{"compound": "Ca2LaIr", "space_group": "Pnma", "method": "r²SCAN, for the best-conducting or the mean polarisation", "remark": "above a zero of ε1 at 0.15 eV that is too damped to count", "lowest plasmon energy for the most conductive or the average polarisation [eV]": 11.32}
{"compound": "La2B8O15", "space_group": "#13", "method": "r2SCAN", "mass density [g cm⁻³]": 4.62, "energy relative to the most stable decomposition products [meV per atom]": 10, "atomization energy per atom [eV per atom]": 6.90}
{"compound": "SbOCl", "space_group": "#148", "method": "optB88-vdW", "mass density [g cm⁻³]": 3.93, "energy relative to the most stable decomposition products [meV per atom]": 41, "expt.": "SbOCl (P21/c): density = 4.31 g/cm³"}
{"compound": "VBiO4", "space_group": "#14", "method": "HSE06", "theoretical minimum vertical gap between the valence and conduction bands [eV]": 3.71}
{"compound": "AlCu2AgGeS5", "space_group": "#9", "method": "DD-RSH-CAM with spin-orbit coupling", "theoretical bandgap difference (lowest direct − fundamental, DD-RSH-CAM) [eV]": 0.00}
{"compound": "Lu2CO", "space_group": "P4/mmm", "system": "start: PBEsol", "method": "G0W0@PBEsol", "inelastic lifetime τ of 2 eV electrons from PBEsol-based G0W0 [fs]": 9.6, "inelastic mean free path λ for electrons at 2 eV from one-shot GW with a PBEsol starting point [nm]": 7.0, "τ_h at 2 eV (G₀W₀, PBEsol starting point) [fs]": 5.6, "hole inelastic mean free path at 2 eV (G0W0 on top of PBEsol) [nm]": 2.5, "inelastic mean free path λ for electrons at 5 eV from one-shot GW with a PBEsol starting point [nm]": 1.4}
{"compound": "PtTe2", "space_group": "#164", "system": "spin-orbit: if heavy", "method": "the bands' velocities (r²SCAN, with PBEsol's spin-orbit correction)", "unscreened plasma frequency (r2SCAN, spin-orbit corrected where applicable) [eV]": 3.39}
{"compound": "CaB6O4N4", "space_group": "#60", "method": "HSE06", "theoretical minimum vertical gap between the valence and conduction bands [eV]": 6.06, "mass density [g cm⁻³]": 2.48, "energy relative to the most stable decomposition products [meV per atom]": 30}
{"compound": "ordered Cs2Te1.5S1.5", "space_group": "#4", "method": "DD-RSH-CAM with spin-orbit coupling", "theoretical band gap [eV]": 2.10}
{"compound": "Ba3BO4F", "space_group": "#140", "method": "r²SCAN, of the electrons alone, at long wavelengths", "double refraction": 0.007, "refr. index": 1.928}
{"compound": "BeBiSiBO6", "space_group": "#29", "method": "r2SCAN", "modulus of elasticity in shear [GPa]": 56, "tensile modulus [GPa]": 106}
{"compound": "MgH2", "space_group": "#64", "system": "(001)-oriented surface", "method": "r2SCAN", "ionization potential (IP) [eV]": 6.85}